{"compound": "rhombohedral CaHgO2", "space_group": "R-3m", "method": "r²SCAN", "atomic volume [Å³ per atom]": 17.2}
{"compound": "trigonal HfTaN", "space_group": "P-3m1", "method": "r²SCAN", "E_f [eV/atom]": -1.16}